DFT results

Cu5Al4 [I4/mmm], -3% uniaxial strain along [100] by DFT (r2SCAN) -> cell volume per atom 13 Å3/atom
Ta3Cr2Mo4 [P-3m1], +0.75% uniaxial strain along [1-100] by SevenNet-l3i5 (machine-learned potential) -> cell volume per atom 16 Å3/atom
C₁₀ZnMn₂O₁₀ [P-1] by r²SCAN+rVV10 -> cell volume per atom 14 Å3/atom
Fe4Ni5Pt [Amm2] by DFT-PBEsol -> cell volume per atom 11 Å3/atom